| Crystal | Symmetry | Theory | Remark | Result |
|---|---|---|---|---|
| In₃Na | Fm3̄m | LDA | doubtful | density of electronic states g(E) within roughly 0.4 eV on either side of the Fermi level 0.268 states/eV per atom |
| Al₂InN₂P | P3m1 | r²SCAN | - | density of electronic states g(E) within roughly 0.2 eV on either side of the Fermi level 0.057 states/eV per atom |